{"formula": "α-cristobalite SiO2(101) with 4.9 single silanols per nm²", "case": "reaction O-VOCl2* + H2O + H2O → O-VOCl(OH)* + HCl + H2O (co-reactant's ligand exchange; following O-H* + VOCl3 → O-VOCl2* + HCl; the grafted V is bonded to one O of the surface), 1.63 nm² cell", "xc": "ωB97M-V//r2SCAN+rVV10", "remark": "r2SCAN+rVV10 missed its lab check on barriers", "activation barrier (from the adsorbed state) [eV]": 0.78, "transition-state energy (relative to the separated reactants) [eV]": -0.36, "reverse barrier (from the adsorbed products) [eV]": 0.19, "overall barrier (largest rise from any state to a later one, desorption included) [eV]": 1.24}
{"formula": "clean (110) surface of InAs", "case": "reaction Zn(C2H5)2(g) → ZnC2H5* + C2H5* (dissociative adsorption; ZnC2H5 goes to the As atom and C2H5 to the In atom) at two bonded surface atoms (bare In and bare As), 1.57 nm² cell", "xc": "HSE06-D3(BJ)//r2SCAN+rVV10", "remark": "r2SCAN+rVV10 missed its lab check on barriers", "activation barrier (from the adsorbed state) [eV]": 0.35, "transition-state energy (relative to the separated reactants) [eV]": -0.77, "reverse barrier [eV]": 0.67, "overall barrier (largest rise from any state to a later one) [eV]": 0.35}
{"formula": "(110)-oriented GaP with a clean surface", "case": "etch step *GaF2 + HF(g) → *GaF2-F + H (on 1 P), where F is shared with Ga (HF splitting its H-F bond; once the site has reacted with 2 HF), 1.25 nm² cell", "xc": "r2SCAN+rVV10", "remark": "not checked against measurements; a barrierless path may exist", "activation barrier (from an intermediate) [eV]": 0.54, "transition-state energy (relative to the separated reactants) [eV]": -0.78, "reverse barrier (from an intermediate) [eV]": 0.65}
{"formula": "H-passivated InN(0001), except at the reaction site", "case": "reaction N2H4(g) + CH3* → N2H3* + CH4(g) (exchange with a surface group; the molecule's H atom bonds to the surface group's C atom, and the rest of the molecule stays on the surface) at a surface In atom, H on three top atoms in four, a neighbouring In bears H, 1.30 nm² cell", "xc": "RPBE//r2SCAN+rVV10", "remark": "not checked against measurements", "activation barrier (from the adsorbed state) [eV]": 1.37, "transition-state energy (relative to the separated reactants) [eV]": 0.55, "reverse barrier (from the adsorbed products) [eV]": 0.59}
{"formula": "amorphous-phase HfF4", "case": "ligand transfer F* + Ga(CH3)3 → CH3* + GaF(CH3)2, which hands CH3 to a top Hf atom (originally bonded to 6 F), 1.39 nm² cell", "xc": "HSE06-D3(BJ)//r2SCAN+rVV10", "remark": "r2SCAN+rVV10 missed its lab check on barriers; a higher saddle may lie on the way; one site of one small amorphous model", "activation barrier (from the adsorbed state) [eV]": 0.05, "transition-state energy (relative to the separated reactants) [eV]": -0.85, "reverse barrier (from the adsorbed products) [eV]": 0.05}
{"formula": "amorphous phase of LaAlO3", "case": "reaction Al-O + H2 → Al-H + H-O of one molecule with one Al-O bond, at one 1.76 Å bond picked as typical, with the attacked Al bonded to 4 O, and the leaving O to 2 Al and 1 La at angles of 113° and 125° to the bond", "xc": "r2SCAN+rVV10", "remark": "barely checked against measurements; a learned potential made the glass; other bonds change too; probably about 0.2 eV too low, to judge by coupled cluster on molecules; the search is unsure in glasses with a metal; includes the molecule's move from another atom, where it may react more easily; the attacked bond doesn't fully break", "activation barrier (from the molecule's lowest state beside the bond) [eV]": 1.24}
{"formula": "5-fold site on the GaF3(01-12) surface", "case": "ligand transfer F* + SiCl(CH3)3 → Cl* + SiF(CH3)3, which hands Cl to a top Ga atom (originally bonded to 5 F), 2.01 nm² cell", "xc": "HSE06-D3(BJ)//r2SCAN+rVV10", "remark": "r2SCAN+rVV10 missed its lab check on barriers; a lower path may exist", "activation barrier (from the adsorbed state) [eV]": 0.62, "transition-state energy (relative to the separated reactants) [eV]": -0.52, "reverse barrier (from the adsorbed products) [eV]": 0.86}
{"formula": "(110) surface of silicon with every outermost atom terminated by a single hydrogen atom", "case": "etch step (*Si)(*SiH)2Si(CH3) + HCl(g) → (*Si)(*SiH)SiCl(CH3) + *SiH2 (HCl breaking the Si-Si chain bond), 1.25 nm² cell", "xc": "HSE06-D3(BJ)//r2SCAN+rVV10 with a ωB97M-V cluster correction", "remark": "r2SCAN+rVV10 missed its lab check on barriers", "activation barrier (from the adsorbed state) [eV]": 1.91, "transition-state energy (relative to the separated reactants) [eV]": 1.75, "reverse barrier [eV]": 0.45, "overall barrier (largest rise from any state to a later one) [eV]": 1.91}
{"formula": "hydroxylated α-Al2O3(0001), with 15.3 bridging OH per nm²", "case": "reaction O-H* + O-TaCl4* → (O)2TaCl3* + HCl (later ligand exchange; following O-H* + TaCl5 → O-TaCl4* + HCl; the grafted Ta is bonded to one O and two OH of the surface), 1.37 nm² cell", "xc": "r2SCAN+rVV10", "remark": "this method missed its lab check on barriers; a higher saddle may lie on the way", "activation barrier [eV]": 0.62, "reverse barrier (from the adsorbed products) [eV]": 0.26, "overall barrier (largest rise from any state to a later one, desorption included) [eV]": 0.78}
{"formula": "F-terminated β-Ga2O3(010) (11.6 F/nm²)", "case": "ligand transfer F* + SiF3Cl → Cl* + SiF4, which hands Cl to a top Ga atom (originally bonded to 3 F and 2 O), 1.37 nm² cell", "xc": "ωB97M-V//r2SCAN+rVV10", "remark": "r2SCAN+rVV10 missed its lab check on barriers; the barrier may be largely the molecule's release from another site; the surface is metastable, as it has a lower form", "activation barrier (from the adsorbed state) [eV]": 0.48, "transition-state energy (relative to the separated reactants) [eV]": -0.39, "reverse barrier (from the adsorbed products) [eV]": 0.24}
{"formula": "hydroxylated wurtzite ZnO(0001) with 5.6 bridging OH/nm²", "case": "reaction OH* + phenol → OPh* + H2O (surface group's replacement), 1.08 nm² cell", "xc": "r2SCAN+rVV10", "remark": "not checked against measurements; no saddle was found; the barrier from the intact adsorbed state is unknown; the polar slab has an unscreened field; the product isn't quite the equation's", "activation barrier (from the start of the path) [eV]": 0.00, "overall barrier (largest rise from any state to a later one, desorption included) [eV]": 1.41}
{"formula": "hydrogenated amorphous silicon, with 10% H (modelled as H12Si108)", "case": "reaction Si-H + H2S → Si-SH + H2 of one molecule with one Si-H bond, at one 1.5 Å bond picked as typical, with the attacked Si bonded to 1 H and 3 Si, and the leaving H to 1 Si", "xc": "rev-vdW-DF2 on r2SCAN+rVV10 geometries", "remark": "barely checked against measurements; a learned potential made the glass; other bonds change too; probably about 0.2 eV too low, to judge by coupled cluster on molecules; includes the molecule's move from another atom, where it may react more easily", "activation barrier (from the molecule's lowest state beside the bond) [eV]": 2.11}